monoclinic Sr4GeSeCl2 (space group P2/m, monoclinic)
functional: DFT (PBEsol)
calculated electronic band gap: 0.0 eV

tetragonal CuInTe2 (space group I-42d, tetragonal)
functional: PET-MAD-S 1.6 (machine-learned potential)
modulus of rigidity (Hill average): 18.71 GPa
E_Hill: 49.54 GPa
C11: 61.02 GPa
C12: 39.43 GPa
C13: 40.29 GPa
C33: 60.70 GPa
experiment: Young's modulus = 64 GPa (chalcopyrite, ultrasound)

RbScGaF7 (space group Amm2), -2.4% uniaxial strain along [001]
functional: r2SCAN meta-GGA
E_strain: 2.816 meV atom⁻¹
uniaxial stress (+ tensile, − compressive): -2.432 GPa

orthorhombic NiCu8In5 (space group Amm2, orthorhombic)
functional: r2SCAN meta-GGA
density ρ: 9.063 g cm⁻³
mean NN distance: 2.653 angstrom
length of lattice vector a: 3.676 angstrom
b lattice parameter: 3.995 angstrom
lattice constant c: 28.47 angstrom
average of the 12 shortest interatomic distances from the Cu site: 2.755 angstrom